DFT results

amorphous SiO2 with 4.1 OH per 100 Å² of surface, reaction O-H* + Ru(EtCp)2 → O-Ru(EtCp)* + EtCpH (Ru(EtCp)2 = bis(ethylcyclopentadienyl)ruthenium) at a full inhibitor layer of CF3COOH (bound by CF3COOH + OH* → C2O2F3* + H2O; 3.4 per nm²), less one molecule per cell,, 1.45 nm² surface unit cell, gas-phase pressure of 10 Pa; transition-state theory on optB88-vdW//r²SCAN+rVV10 (remark: not checked against measurements; one patch of a glass that a learned potential made; the separated products may be too high; the slab has a lower form; with estimated vibrations); Arrhenius activation energy of desorption of the gaseous product (250 °C) 0.94 eV; log10 of the rate constant of desorption of the gaseous product in s⁻¹ (250 °C) 8.7